First-principles data

When Mo$_3$HfN$_4$ (P$\bar{3}$m1) is calculated with r2SCAN, the density of states within about 0.2 eV of the Fermi level is 0.346 states/eV per atom. We ran PBEsol on Fe$_3$Ta (Fm$\bar{3}$m) and found that its density of states within about 0.2 eV of the Fermi level is 0.470 states/eV per atom, its mean Fermi velocity is 3.276 10⁵ m/s, its spin polarisation near the Fermi level is 3.25 % and its largest spin moment on one atom is 2.533 μB. When GeCSi$_6$ (Pm) (-1.5% biaxial strain in the (001) plane) is calculated with revPBE, the density of states within about 0.2 eV of the Fermi level is 0.110 states/eV per atom. We ran PBE on HfWN (Cmmm) and found that its density of states within about 0.2 eV of the Fermi level is 0.654 states/eV per atom.